With LAK on r²SCAN geometries, we obtain for an O atom (bonded to 1 In and 2 Ga; 3.67 Å from the defect) at an O vacancy (charge +2; the missing O was bonded to 1 In, 2 Ga and 1 Zn; nearest metals Ga at 2.3 Å, In at 2.4 Å, Ga at 2.5 Å, Ga at 2.8 Å and Zn at 2.9 Å) in amorphous InGaZnO4 (remark: such values missed their lab check; a learned potential made the glass) a ¹⁷O quadrupolar coupling constant C_Q of 5.59 MHz.

With HSE06 on r²SCAN geometries, we obtain for an O atom (bonded to 3 In; 3.40 Å from the defect) at an O vacancy holding two H (charge +2; as one H on metal and a hydroxyl; the missing O was bonded to 4 In; nearest metals In at 2.1 Å, In at 2.3 Å, In at 2.6 Å, In at 2.6 Å and In at 3.3 Å) in amorphous In-Ga-Zn oxide (In:Ga:Zn = 4:2:3) (remark: such values missed their lab check; a learned potential made the glass) a ¹⁷O quadrupolar coupling constant C_Q of 4.76 MHz.